According to PET-OMat-S (machine-learned potential), Ba3SrAg4P2As2 (Cm) has an isotropic aggregate V_S of 2.232 km/s and a Debye temperature from elastic constants of 246.1 K.
According to SevenNet-0 (machine-learned potential), BaSrAg2Se3 (Cm) has an isotropic aggregate V_S of 1.523 km/s and a Debye temperature from elastic constants of 167.8 K.
At the SOGGA level, WPt2Ni (Pmmm) shows an isotropic aggregate V_S of 2.779 km/s and a Debye temperature from elastic constants of 384.8 K.
At the PET-OMAD-S (machine-learned potential) level, InGaAl2Sb4 (Cm) shows an isotropic aggregate V_S of 2.261 km/s and a Debye temperature from elastic constants of 240.7 K.
At the PET-MAD-S 1.6 (machine-learned potential) level, SnPb2S2I2 (C2/m) shows an isotropic aggregate V_S of 1.264 km/s and a Debye temperature from elastic constants of 128.8 K.
At the MACE-MPA-0 (machine-learned potential) level, La3YCo4 (Imm2) shows an isotropic aggregate V_S of 1.670 km/s and a Debye temperature from elastic constants of 200.5 K.
According to r2SCAN, Au2Ag (Immm) has an isotropic aggregate V_S of 1.294 km/s and a Debye temperature from elastic constants of 168.4 K.
At the PBEsol level, Rb2InBiIBr5 (P1) shows an isotropic aggregate V_S of 1.041 km/s and a Debye temperature from elastic constants of 102.1 K.
According to PBEsol, Mg2Zn2STeSe2 (Pmm2) has an isotropic aggregate V_S of 2.171 km/s and a Debye temperature from elastic constants of 248.8 K.
In the lab, RbCl (NaCl structure, Fm-3m) shows a Debye temperature of 169 K (298 K, from elastic constants, from room-temperature elastic constants). In the lab, RbCl (rock salt, Fm-3m) shows a transverse speed of sound of 1.65 km/s (300 K, Hill average of single-crystal elastic constants, resonance). At the r2SCAN level, RbCl (R3m) shows an isotropic aggregate V_S of 1.659 km/s and a Debye temperature from elastic constants of 167.0 K.
According to PBEsol, RbAlBrCl5 (P1) has an isotropic aggregate V_S of 1.011 km/s and a Debye temperature from elastic constants of 104.0 K.
According to PET-OMat-S (machine-learned potential), ordered Rh5Zn0.5Cd0.5 (I4/mmm) has an isotropic aggregate V_S of 2.939 km/s and a Debye temperature from elastic constants of 400.1 K.
According to PBEsol, CrNbC2 (Pmm2) has an isotropic aggregate V_S of 4.266 km/s and a Debye temperature from elastic constants of 665.5 K.
According to PBEsol, HfZrIn (P63/mmc) has an isotropic aggregate V_S of 2.285 km/s and a Debye temperature from elastic constants of 274.1 K.
At the PBEsol level, CdHg5S2Se4 (P1) shows an isotropic aggregate V_S of 1.404 km/s and a Debye temperature from elastic constants of 156.2 K.
At the PBEsol level, Fe2RuGa3 (P4/mmm) shows an isotropic aggregate V_S of 3.064 km/s and a Debye temperature from elastic constants of 442.0 K.
According to PBEsol, MgPbCdSnTe4 (P2/m) has an isotropic aggregate V_S of 1.794 km/s and a Debye temperature from elastic constants of 193.3 K.
According to HSE06, Ni2PtCo (P4/mmm) (remark: doubtful: the cell isn't fully relaxed) has an isotropic aggregate V_S of 2.575 km/s and a Debye temperature from elastic constants of 367.2 K.
According to LC-ωPBE, CuAgCdGeS3Se (P1) has an isotropic aggregate V_S of 2.207 km/s and a Debye temperature from elastic constants of 265.6 K.
At the PET-OMat-S (machine-learned potential) level, V8MoWAl2 (I4/mmm) shows an isotropic aggregate V_S of 2.727 km/s and a Debye temperature from elastic constants of 377.5 K.
According to MACE-MPA-0 (machine-learned potential), TlIn3P2Bi2 (C2) has an isotropic aggregate V_S of 1.464 km/s and a Debye temperature from elastic constants of 153.1 K.
According to MACE-MPA-0 (machine-learned potential), Hf4Ir4BiSb3 (P-43m) has an isotropic aggregate V_S of 2.359 km/s and a Debye temperature from elastic constants of 282.7 K.
At the PBEsol level, MgHg2S3 (Imm2) shows an isotropic aggregate V_S of 1.657 km/s and a Debye temperature from elastic constants of 192.1 K.
According to PBEsol, Ga3AlSbAs3 (Amm2) has an isotropic aggregate V_S of 2.769 km/s and a Debye temperature from elastic constants of 316.7 K.